With r2SCAN+rVV10, we obtain for ZrPdSn in F-43m (temperature: 300) a c-axis phonon thermal conductivity κph at T = 300 K (Boltzmann transport equation, r²SCAN meta-GGA) of 15.91 W/(m·K).
Calculations on Ho2MgTe4 in Fd-3m, no. 227 (temperature: 300) with r2SCAN meta-GGA yield a c-axis phonon thermal conductivity κph at T = 300 K (Boltzmann transport equation, r²SCAN meta-GGA) of 3.30 W/(m·K).
Calculations on Y2Te3 in Fddd, no. 70 (temperature: 300) with r2SCAN+rVV10 yield a c-axis phonon thermal conductivity κph at T = 300 K (Boltzmann transport equation, r²SCAN meta-GGA) of 2.75 W/(m·K).
With r2SCAN meta-GGA, we obtain for LaAsTe in Pnma, no. 62 (temperature: 300) a c-axis phonon thermal conductivity κph at T = 300 K (Boltzmann transport equation, r²SCAN meta-GGA) of 2.82 W/(m·K).